{"compound": "amorphous In-Ga-Zn oxide (In:Ga:Zn = 4:2:3)", "system": "In atom (neighbours O at 2.10, 2.19, 2.28, 2.32 and 2.42 Å; H at 1.77 Å; nearest metal Ga at 3.10 Å; 1.77 Å from the defect) at interstitial H (charge -1; as H on metal; nearest metals In at 1.8 Å, In at 2.2 Å, Zn at 2.4 Å, In at 2.5 Å and In at 3.1 Å)", "method": "HSE06 on r2SCAN geometries", "remark": "such values missed their lab check, which had only other elements; a learned potential made the glass; usually not the lowest form at this charge", "C_Q(¹¹⁵In) [MHz]": -406, "electric-field-gradient (EFG) asymmetry η": 0.25}
{"compound": "methylated a-SiO2 representing SiOCH, with surface densities of 2.8 nm⁻² for Si-CH3 and 1.4 nm⁻² for OH", "system": "reaction O-H* + MoF6 → O-MoF5* + HF, 10 Pa gas pressure, 1.45 nm² cell", "method": "transition-state theory on optB88-vdW//r2SCAN+rVV10", "remark": "r2SCAN+rVV10 missed its lab check on sticking probabilities; one patch of a glass that a learned potential made; the slab may have a lower form", "Arrhenius activation energy for reaction from the adsorbed state (250 °C) [eV]": 0.89, "base-10 logarithm of the unimolecular rate constant from the adsorbed state in s⁻¹ at 250 °C": 2.4, "log kb (base 10, backward reaction, s⁻¹) at 250 °C": 3.1, "log10 of the reaction probability per surface collision at 250 °C": -8.1}
{"compound": "amorphous phase of In-Ga-Zn-O with 4:1:1 cation stoichiometry", "system": "In atom (neighbours O at 2.05, 2.12, 2.14 and 2.32 Å; nearest metal Zn at 3.21 Å; 1.99 Å from the defect) with the most spin in its sphere at an O vacancy (charge +1; the missing O was bonded to 3 In and 1 Zn; nearest metals In at 2.0 Å, In at 2.3 Å, Zn at 2.4 Å, In at 2.4 Å and Zn at 3.2 Å)", "method": "LAK on r2SCAN geometries", "remark": "a learned potential made the glass; it may ionize in a larger cell; this form is never the stable one in HSE06", "l = 0 component of the spin population in the atom's PAW augmentation sphere [electrons]": 0.094, "on-site p spin magnetisation within the PAW radius [electrons]": 0.079, "local d spin magnetization in the PAW sphere [electrons]": 0.005}
{"compound": "CH2CNH* on Si-terminated IrSi(011) (setting with b < a < c)", "method": "rev-vdW-DF2", "remark": "this method missed its lab check on binding energies", "Gibbs free energy change on adsorption (harmonic) at 200 °C and 10 Pa [eV]": -1.04, "Gibbs free energy change on adsorption (harmonic) at 300 °C and 10 Pa [eV]": -0.75, "Gibbs free energy change on adsorption (harmonic) at 400 °C and 10 Pa [eV]": -0.46}
{"compound": "Al3Nb", "space_group": "I4/mmm, #139", "system": "Ti substituting for Al (Ti_Al), Wyckoff position 2b (Al), D0_22 phase", "method": "LAK + defect scattering theory", "remark": "not checked against measurements; only the initial slope, as a whole at.% may add far less", "direction-averaged residual resistivity per atomic percent in the dilute limit [μΩ cm per at.%]": 50.8}
{"compound": "the reaction CH3N(CH2)CH3* → CH3N(CH)CH3* + H* on Ru(0001)", "method": "rev-vdW-DF2", "remark": "not checked against measurements", "energy of reaction with all species adsorbed separately [eV]": -0.25}
{"compound": "dissociation of an isolated AuCl(CO) molecule into Au(CO) and Cl⁻ upon capture of a free electron", "method": "B2GP-PLYP-D3(BJ)//ωB97X-D3(BJ)", "remark": "not checked against measurements", "thermochemical threshold at 0 K [eV]": 1.12}
{"compound": "clean W(110) surface", "system": "reaction [C4H12NSi]* + Hf(NMe2)4 → NMe2* + [C4H12NSi]Hf(NMe2)3* (Hf(NMe2)4 = tetrakis(dimethylamido)hafnium) at a full inhibitor layer of bis(dimethylamino)dimethylsilane (bound by SiMe2(NMe2)2 → SiC4H12N* + C2H6N*; 1.3 per nm²), 10 Pa gas pressure, 1.48 nm² cell", "method": "transition-state theory on r2SCAN+rVV10", "remark": "not checked against measurements; from a constrained structure, not a true saddle; with estimated vibrations", "log10 of the frequency factor for reaction of the adsorbed molecule in s⁻¹ at 250 °C": 8.5, "base-10 logarithm of the unimolecular rate constant from the adsorbed state in s⁻¹ at 250 °C": -19.3}
{"compound": "clean NiSi(010) slab (Miller indices referred to the Pnma cell with b shortest)", "system": "surface Si atom (bonded to 4 Ni and Si, and to C of the adsorbate; 0.1 Å above the adsorbate-free surface's top heavy atom; one of 2 alike) beside intact adsorbed pyridine, areal coverage of 0.89 per square nanometer", "method": "RPBE ΔSCF on r2SCAN+rVV10 geometries", "remark": "its lab check passed, but had no case like this; the thin slab distorts; the surface is metastable, as it has a lower form", "Si 2p3/2 core-level binding energy (CLBE, Fermi-level reference, aligned to one measured peak) [eV]": 99.50, "XPS chemical shift of Si 2p3/2 from the substrate component [eV]": -0.18}
{"compound": "SiBr4-adsorbed hydroxylated α-Al2O3 (0001) surface, 15.3 bridging OH groups/nm²", "system": "not dissociated, surface concentration 0.73E14 cm-2", "method": "ωB97M-V//r2SCAN+rVV10", "remark": "not checked against measurements", "adsorption energy E_ads (negative = exothermic) [eV]": -0.56}
{"compound": "Cu2O(100) with 5.6×10¹⁴ cm⁻² bridging OH (copper native oxide model)", "system": "reaction O-H* + TiCl4 → O-TiCl3* + HCl, 10 Pa gas pressure, 1.43 nm² cell", "method": "transition-state theory on r2SCAN+rVV10", "remark": "this method missed its lab check on sticking probabilities; includes a rearrangement of the surface; with estimated vibrations", "Arrhenius activation energy for reaction from the adsorbed state (250 °C) [eV]": 0.50, "log10 of the frequency factor for reaction of the adsorbed molecule in s⁻¹ at 250 °C": 12.3, "base-10 logarithm of the unimolecular rate constant from the adsorbed state in s⁻¹ at 250 °C": 7.5}
{"compound": "Al-Nb co-doped m-HfO2 (P21/c), 6.25 cat% Al and 6.25 cat% Nb", "system": "epitaxially strained to the (001) plane of the polar phase at +2% biaxial strain, in its own lowest-energy orientation, single Hf28Al2Nb2O64 SQS", "method": "DFT (PBEsol)", "remark": "not checked against measurements", "short lattice constant of the pseudocubic cell [Å]": 5.076, "length of the middle pseudocubic axis [Å]": 5.080, "pseudocubic long-axis length [Å]": 5.335}
{"compound": "amorphous In-Ga-Zn oxide (In:Ga:Zn = 5:1:6)", "system": "Zn atom (bonded to 4 O; 2.55 Å from the defect) at interstitial H (charge +1; as a hydroxyl; nearest metals Zn at 2.4 Å, Zn at 2.6 Å, In at 2.7 Å, In at 2.9 Å and Zn at 3.0 Å)", "method": "HSE06 on r2SCAN geometries", "remark": "such values missed their lab check; a learned potential made the glass", "C_Q(⁶⁷Zn) [MHz]": -25.7}
{"compound": "amorphous HfO2 film on amorphous InGaZn4O7", "system": "O atom (bonded to 1 H at 0.97 Å, 2 Zn at 2.10 to 2.12 Å and 1 Hf at 2.25 Å; bonded to the added H; 1.3 Å into the amorphous InGaZn4O7 from the interface) at an O vacancy with added 2 H (charge +4; 1.2 Å into the amorphous InGaZn4O7 from the interface) in a stack", "method": "hybrid DFT (HSE06)", "remark": "one small model of the interface; includes a wider rearrangement of the stack; the passivant doesn't stay bonded at the defect", "ground-state IAO charge of O [e]": -0.96}
{"compound": "AsGa", "system": "Ni interstitial (Ni_i), chemical potentials referenced to the elemental phases", "method": "hybrid DFT (HSE06)", "remark": "a lower state may be missing; a hybrid suits this metal reservoir poorly; not checked against measurements", "defect formation energy with EF halfway between the VBM and CBM [eV]": 1.39, "lowest-formation-energy charge state at midgap [e]": 0.00, "defect formation energy ΔHD,q (q = +1, EF = EV) [eV]": 0.77, "defect formation energy ΔHD,q (q = 0, EF = EV) [eV]": 1.39}
{"compound": "gas-phase dissociative ionization e⁻ + InMe(OMe)2 → InMe(OMe)⁺ + OCH3 + 2 e⁻", "method": "B2GP-PLYP-D3(BJ)//ωB97X-D3(BJ)", "remark": "not checked against measurements", "thermochemical threshold at 0 K [eV]": 9.62}
{"compound": "substitutional vanadium (V on Mo) in free-standing 1L 2H-MoSe2", "method": "rev-vdW-DF2", "q at EF = E_VBM + Eg/2 [e]": -1}
{"compound": "AlN", "space_group": "P63mc, #186", "system": "ordered substitutional alloy with Sc occupying 1/4 of the Al sites, WZ, Al3ScN4 cell, P3m1, net charge 0, full Sc (0001) planes, pure shear on the (10-10)[-12-10] slip system, other σij relaxed", "method": "RPBE", "Cauchy shear stress at 1.4% shear strain [GPa]": 1.36, "Cauchy shear stress at 3.5% shear strain [GPa]": 3.37, "Cauchy shear stress at 7% shear strain [GPa]": 6.50, "Cauchy shear stress at 10.5% shear strain [GPa]": 9.15, "Cauchy shear stress at 14% shear strain [GPa]": 11.2, "Cauchy shear stress at 17.5% shear strain [GPa]": 12.5}
{"compound": "amorphous oxide of Ga and Zn in the atomic ratio 2:1", "system": "O atom (bonded to 2 Ga and 1 Zn; 2.93 Å from the defect) at an O vacancy holding two H (charge +2; as one H on metal and a hydroxyl; the missing O was bonded to 3 Ga; nearest metals Ga at 1.6 Å, Ga at 2.0 Å, Ga at 2.3 Å, Zn at 3.1 Å and Ga at 3.2 Å)", "method": "DFT (r2SCAN)", "remark": "such values missed their lab check; a learned potential made the glass", "C_Q (e²qQ/h) of ¹⁷O [MHz]": 5.87, "electric-field-gradient (EFG) asymmetry η": 0.60}
{"compound": "3C-CSi", "system": "Cd substituting for Si (Cd_Si), defect density 1e20 cm-3, +1 charge state, 3 unpaired spins, electron-phonon scattering not included", "method": "PBEsol (partly with r2SCAN force constants) + T-matrix and Boltzmann transport", "remark": "the same calculation in r2SCAN missed its lab check on dopants that give free carriers; the defect's scattering is probably a little low; leaves out scattering by the defect's spin or reorientation; from a small supercell, whose images affect the defect strongly; sensitive to a small gap between the defect's levels", "average phonon-defect scattering rate at 2 THz [ns⁻¹]": 1.8, "average phonon-defect scattering rate at 3 THz [ns⁻¹]": 43, "average phonon-defect scattering rate at 4 THz [ns⁻¹]": 530, "average phonon-defect scattering rate at 6 THz [ns⁻¹]": 57, "average phonon-defect scattering rate at 8 THz [ns⁻¹]": 100, "average phonon-defect scattering rate at 12 THz [ns⁻¹]": 110}
{"compound": "gas-phase reaction RuI3 → RuI2 + I", "method": "PBE0-D3(BJ)", "remark": "not checked against measurements; spin-orbit coupling is treated only roughly", "bond dissociation enthalpy at 298 K [kJ/mol]": 164.8, "entropy change of the reaction at 298 K and 1 bar [J/(mol K)]": 106}
{"compound": "low-density amorphous InGaZnO4 (5.24 g/cm³)", "system": "O atom (bonded to 2 Ga and 1 Zn at 1.81 to 2.01 Å), pristine structure from quench run 5", "method": "HSE06 on r2SCAN geometries", "remark": "such values missed their lab check; a learned potential made the glass", "C_Q (e²qQ/h) of ¹⁷O [MHz]": 4.53}
{"compound": "unsupported (011) nanosheet comprising 8 cationic layers of orthorhombic Pca21-ZrO2", "system": "c as polar axis, N and F replacing O on the (+) and (−) surfaces respectively, 1 each per 38 Å² cell", "method": "r2SCAN+rVV10", "remark": "not checked against measurements", "percentage change from bulk in the separation of cation layers 1 and 2 (labelled from the positively polarised face) [%]": -33.0, "percentage change from bulk in the separation of cation layers 2 and 3 (labelled from the positively polarised face) [%]": 18.7, "percentage change from bulk in the separation of cation layers 3 and 4 (labelled from the positively polarised face) [%]": -4.6, "percentage change from bulk in the separation of cation layers 4 and 5 (labelled from the positively polarised face) [%]": 3.4, "percentage change from bulk in the separation of cation layers 5 and 6 (labelled from the positively polarised face) [%]": -2.1, "percentage change from bulk in the separation of cation layers 6 and 7 (labelled from the positively polarised face) [%]": 5.0}
{"compound": "the aqueous cleavage of the Si-O bond of Si(OH)2F-OSi(OH)3 (a cluster model of SiO2) by HCl", "system": "3 further explicit waters, etchant at 1 mol/L, its parts already together, an alternative to the lowest path found, associative path", "method": "r2SCAN-D4/SMD//B3LYP-D4", "remark": "this method missed its lab check", "effective activation Gibbs energy at 25 °C (maximum rise above the lowest preceding minimum, reactants included) [kJ/mol]": 93.9}